Computed values

Calculations on an N atom (in C8H24N4Ta; bonded to 2 C and Ta; one of 4 alike) of the adsorbed product of the step O-H* + Ta(NMe2)5 → O-Ta(NMe2)4* + HNMe2 on hydroxylated w-ZnO(101̄0), 3.0 OH_t + 3.0 OH_b + 3.0 H₂O per nm² (at a coverage of 0.75/nm²) with r²SCAN+rVV10 (remark: the product may have lower forms) yield a shortest bond length N-C of 1.44 Å, a longest bond length N-C of 1.45 Å, a bond length N-Ta of 2.03 Å and a height above the adsorbate-free surface's top heavy atom of 2.4 Å.

Calculations on an N atom (in C8H25HfN4; bonded to 2 C and Hf; one of 3 alike) of reacted Hf(NMe2)4 (split into C6H18HfN3 (on O) and C2H7N (with H from the slab, with no bond to the surface)) on AlN(101̄0) with one OH on each surface Al atom and one H on each surface N atom (at a coverage of 1.08/nm²) with r²SCAN+rVV10 (remark: the surface is metastable, as it has a lower form; other products may be lower) yield a shortest bond length N-C of 1.44 Å, a longest bond length N-C of 1.45 Å, a bond length N-Hf of 2.10 Å and a height above the adsorbate-free surface's top heavy atom of 2.7 Å.

Calculations on an N atom (in C4H12N2Zr; bonded to 2 C and Zr, and to Ga of the surface) of the adsorbed product of the step O-H* + O-Zr(NMe2)3* → (O)2Zr(NMe2)2* + HNMe2 (earlier: Zr(NMe2)4 binds at O-H and loses NMe2 as HNMe2) on amorphous InGaZnO₄ surface with OH at an areal density of 6.9 nm⁻² (at a coverage of 0.86/nm²) with r²SCAN+rVV10 (remark: one small patch, and a learned potential made the glass; the surface is metastable, as it has a lower form; the product may have lower forms) yield a shortest bond length N-C of 1.47 Å, a longest bond length N-C of 1.48 Å, a bond length N-Zr of 2.78 Å, a bond length N-Ga (to the surface) of 1.91 Å and a height above the adsorbate-free surface's top heavy atom of 0.1 Å.

With r²SCAN+rVV10, we obtain for an N atom (in C6H18HfN3; bonded to 2 C and Hf; one of 3 alike) of the adsorbed product of the step N-H* + Hf(NMe2)4 → N-Hf(NMe2)3* + HNMe2 on GaN(101̄0) with one NH₂ on each surface Ga atom and one H on each surface N atom (at a coverage of 1.01/nm²) (remark: the product may have lower forms) a shortest bond length N-C of 1.45 Å, a longest bond length N-C of 1.46 Å, a bond length N-Hf of 2.12 Å and a height above the adsorbate-free surface's top heavy atom of 1.9 Å.